Simulation summary

When Ta2PdRh3Al2 intermetallic (I4mm) is calculated with RPA@r²SCAN, the ΔH_mix relative to TaRh2Al (P4/mmm) and TaPd2Al (P4/mmm) is -16.59 meV per atom.